DFT results

At the r2SCAN level, the (1 1 1) face of scandium monocarbide (Pnma, #62) shows a surface formation energy of 1.80 J/m^2. At the r2SCAN level, the (1-11) surface of Ca15Sc(BO3)(SeO3)15 (P1) shows a surface formation energy of 0.58 J/m^2. According to r2SCAN, the (22-1) surface of HfW7 (C2/m) has a surface formation energy of 3.21 J/m^2. According to r2SCAN, the (0001) face of LiZrTaNbC2S2 (P63mc, #186) has a surface formation energy of 0.69 J/m^2. According to r2SCAN+rVV10, the (1 0 1) face of Te7O6F30 (P-1, #2) has a surface formation energy of 0.16 J/m^2. At the r2SCAN level, the (0 0 1) face of Ni3Rh2AgGa4Bi (P4/nmm, #129) (no spin) shows a surface formation energy of 0.37 J/m^2. According to r2SCAN, the (11-20) surface of SrNi2In3 (P6/mmm) (no spin) has a surface formation energy of 0.90 J/m^2. According to r2SCAN, the (1 1 0) face of Ir6BeGa4Al (P21, #4) has a surface formation energy of 1.95 J/m^2. According to r2SCAN, the (101) surface of Ag7InP8N16 (P-4) (remark: perhaps lowered by a distortion) has a surface formation energy of 1.18 J/m^2. According to r2SCAN, the (0 1 0) face of Zr2Fe3Ni (P1, #1) has a surface formation energy of 2.32 J/m^2. According to r2SCAN, the (1 3 0) face of copper(I) sulfide (Cmcm, #63) has a surface formation energy of 0.37 J/m^2. According to r2SCAN, the (0 0 1) face of NaSc7Ta2C6Cl6 (C2/m, #12) has a surface formation energy of 0.28 J/m^2. According to r2SCAN+rVV10, the (1 2 3) face of Ba6Mg7F26 (Immm, #71) has a surface formation energy of 0.73 J/m^2. According to r2SCAN+rVV10, the (1 1 1) face of LaInSe (P4/nmm, #129) has a surface formation energy of 0.73 J/m^2. At the r2SCAN level, the (1 1 1) face of TiRuTe (F-43m, #216) (remark: may be polar) shows a surface formation energy of 1.62 J/m^2. At the r2SCAN+rVV10 level, the (0 0 1) face of AgTaS3 (Cmcm, #63) shows a surface formation energy of 0.46 J/m^2. According to r2SCAN, the (3 3 1) face of Mo6Ni16Si7 (Fm-3m, #225) (no spin) has a surface formation energy of 2.46 J/m^2. According to r2SCAN, the (1 1 -1) face of TlDy15O23(O2) (P1, #1) (remark: may be polar) has a surface formation energy of 1.11 J/m^2. According to r2SCAN, the (010) surface of AcVO4 (P21/c) has a surface formation energy of 0.60 J/m^2. At the r2SCAN level, the (1 1 1) face of Ti3O (Pmma, #51) shows a surface formation energy of 2.26 J/m^2. According to r2SCAN, the (0001) face of MgHfZr4N6 (R-3m, #166) has a surface formation energy of 2.15 J/m^2. According to r2SCAN, the (2 1 0) face of strontium aluminum niobate (Fm-3m, #225) has a surface formation energy of 1.50 J/m^2. At the r2SCAN level, the (10-12) surface of BaNd2Ir2H12Te (P-3m1) shows a surface formation energy of 0.39 J/m^2. According to r2SCAN+rVV10, the (1 0 3) face of Th2CAs (I-42d, #122) has a surface formation energy of 1.46 J/m^2. According to r2SCAN, the (0 1 0) face of CoAl3O6 (Cm, #8) (no spin) has a surface formation energy of 2.49 J/m^2. According to r2SCAN, the (100) surface of cristobalite-type BAsO4 (I-4) has a surface formation energy of 0.66 J/m^2. According to r2SCAN, the (1 1 0) face of La2Te2O7 (Fd-3m, #227) (remark: perhaps lowered by a distortion) has a surface formation energy of 0.24 J/m^2. According to r2SCAN, the (10-14) face of CaY7Ag2Si6As4 (R3m, #160) has a surface formation energy of 1.12 J/m^2. According to r2SCAN+rVV10, the (0001) face of Ca2Th5N6Cl2F4 (R-3m, #166) has a surface formation energy of 0.14 J/m^2. According to r2SCAN, the (1 0 -1) face of Hf2NbC2 (C2/c, #15) has a surface formation energy of 2.01 J/m^2. At the r2SCAN level, the (2 1 0) face of ordered Mg0.5Zn0.5S (Pna21, #33) shows a surface formation energy of 0.56 J/m^2. At the r2SCAN level, the (0 0 1) face of Fe2Co4PdPt8Al (P4/mmm, #123) (remark: perhaps lowered by a distortion) shows a surface formation energy of 1.80 J/m^2.